Simulation summary

Formula & Space group & Case & Theory & Remark & Result \\
\hline
Nb2TiZr2N5 & R3m & - & DFT (r2SCAN) & - & density of states within about 0.2 eV of the Fermi level 0.372 states/eV per atom \\
HfTiTe$_{4}$ & P2/m & - & HSE12s & - & density of states within about 0.2 eV of the Fermi level 0.188 states/eV per atom \\
B2 SnTe & - & under 8 GPa pressure & HSEsol & - & density of states within about 0.2 eV of the Fermi level 0.539 states/eV per atom; mean Fermi velocity 10.90 10⁵ m/s \\
Zr$_{2}$FeSi$_{2}$ & C2/m & -0.5% strain applied along the [001] axis & DFT (r2SCAN) & - & density of states within about 0.2 eV of the Fermi level 0.477 states/eV per atom; energy relative to the unstrained cell 0.290 meV/atom; uniaxial stress, positive in tension -1.271 GPa \\
BaCa2Sn & Cmcm & -0.8% biaxial strain in the (001) plane & BEEF-vdW & - & density of states within about 0.2 eV of the Fermi level 0.570 states/eV per atom \\
IrCo$_{3}$Ag$_{3}$Cu & P$\bar{4}$m2 & - & DFT (LDA) & - & density of states within about 0.2 eV of the Fermi level 1.090 states/eV per atom; spin polarisation near the Fermi level -63.95 %; largest spin moment on one atom 1.691 μB \\
L11 PtCu & R-3m & -1.5% uniaxial strain along [11-20], other dimensions held & DFT (r2SCAN) & - & density of states within about 0.2 eV of the Fermi level 0.381 states/eV per atom; mean Fermi velocity 8.224 10⁵ m/s; energy relative to the unstrained cell 3.967 meV/atom; uniaxial stress, positive in tension -6.043 GPa \\
Sr2PdAl & R3m & - & hybrid DFT (HSE06) & - & density of states within about 0.2 eV of the Fermi level 0.681 states/eV per atom; mean Fermi velocity 4.938 10⁵ m/s; shear modulus (Hill average) 5.25 GPa; Young's modulus (Hill average) 14.61 GPa; elastic constant C11 38.16 GPa; elastic constant C12 28.94 GPa \\
Ga$_{4}$AlN$_{3}$As$_{2}$ & Cm & in the In$_{4}$AlN$_{3}$As$_{2}$ lattice & r2SCAN+SOC & doubtful: a control may not isolate what it is meant to, or may not be quite as described & density of states within about 0.2 eV of the Fermi level 0.077 states/eV per atom \\
V$_{4}$CoNi$_{4}$ & I4/mmm & - & DFT (LDA) & - & density of states within about 0.2 eV of the Fermi level 1.379 states/eV per atom \\
Hf$_{5}$Al$_{2}$N$_{3}$ & R$\bar{3}$m & +1% strain applied along the [11$\bar{2}$0] axis & SOGGA & - & density of states within about 0.2 eV of the Fermi level 0.333 states/eV per atom \\
AuGeSb & F$\bar{4}$3m & ε = +3% along [110], all other strain components zero & DFT (PBEsol) & - & density of states within about 0.2 eV of the Fermi level 0.285 states/eV per atom; mean Fermi velocity 7.608 10⁵ m/s; energy relative to the unstrained cell 6.210 meV/atom; uniaxial stress, positive in tension 2.992 GPa \\